HSE06 hybrid DFT gives Li2BaSe2 in I4/mmm a theoretical band gap of 2.60 eV.
r²SCAN+D3(BJ)-ATM gives Ag2LiRhH6 (silver lithium rhodium hydride) in Fm-3m, #225 a hole mass (harmonic mean over directions) of 1.193 m_e and a highest zone-centre vibration of the computed cell of 2096 cm⁻¹.
HSE06 hybrid DFT gives NiAs-type titanium monosulphide (strained +4.5% in shear between [11-20] and [1-100]) a density of states within about 0.2 eV of the Fermi level of 0.293 states/eV per atom, a mean Fermi velocity of 3.475 10⁵ m/s, an energy relative to the unstrained cell of 4.005 meV/atom and a shear stress of 2.738 GPa.
r2SCAN meta-GGA gives Ti3RuCN3 in Pmm2 a volume of 9.8 Å³ per atom.
HSE12 predicts that ordered Sn0.5Ge0.5O in P4mm, #99 (-4.5% biaxial strain in (001), no Poisson relaxation) has a theoretical band gap of 0.71 eV.
DFT (PBEsol) gives ordered Sr0.75Ca0.25O in Pm-3m, #221 (+0.5% uniaxial deformation along [001]) a theoretical smallest direct gap of 3.161 eV.
SCAN0 gives ScGa2N3 (scandium gallium nitride) in Imm2, #44 (keeping the ScIn2N3 lattice) a theoretical smallest direct gap of 3.281 eV.
r2SCAN meta-GGA predicts that Nb6MoW2Pt3 intermetallic in Immm, #71 (remark: doubtful: the cell and its end members may not have kept one structure) has an energy of mixing from Nb2MoPt and Nb2WPt in the Fm-3m structure of -2.128 meV/atom.
DFT (PBEsol) predicts that InAlN2 in Pmm2 has a shear modulus (Hill average) of 76.72 GPa, a Young's modulus (Hill average) of 199.4 GPa, a Poisson's ratio (Hill average) of 0.300, a Vickers hardness (empirical estimate) of 11.59 GPa and a longitudinal speed of sound in a polycrystal of 6.974 km/s.
MACE-MPA-0 (machine-learned potential) gives LuGeNO2 in Imma a lowest optical phonon at the zone centre (negative if imaginary) of -129.5 cm⁻¹.
r2SCAN meta-GGA gives RuPt4 intermetallic in R-3m, #166 a density of states within about 0.2 eV of the Fermi level of 1.327 states/eV per atom.
HSE06 hybrid DFT predicts that MgCd2S2Te in P3m1 has a theoretical band gap of 1.01 eV.